DFT results

ωB97X-D3(BJ) run on gaseous MoO2Cl2(thf), name: dichlorodioxo(tetrahydrofuran)molybdenum finished: Mo Hirshfeld charge = 0.85 e, Hirshfeld charge on each terminal O atom bonded to the central Mo = -0.31 e, q_Hirshfeld per Cl atom = -0.20 e, q_Hirshfeld(thf) = 0.16 e